Within r2SCAN, ZrSb (space group P6₃/mmc) is found to have a cell volume per atom of 26 Å^3/atom.
Cu alloyed with Mg (T = 750 K) was studied in r2SCAN, where its Gibbs free energy of grain boundary segregation equals -0.446 eV, its segregation energy at the most favourable site equals -0.618 eV and its solute-induced volume change ΔV per solute atom equals 5.38 Å3.
Within r²SCAN+rVV10, Cu(100)/BaSnO₃(100) (remark: this method failed a lab check: work of separation) is found to have a work of separation per unit area of 1.86 J m-2.
Within r²SCAN+rVV10, MgCl₂(0001)/CuBSe₂(101) is found to have a work of separation per unit area of 0.207 J m-2, a shortest interatomic distance across the interface of 3.33 Å and an interface dipole barrier of -0.143 eV.